DFT results

crystal	functional	remark	dielectric constant κ (static)
a-Zn-In-Mg-O (cation ratio Zn:In:Mg = 42:29:29)	DFT (r2SCAN)	a learned potential made the glass	12.9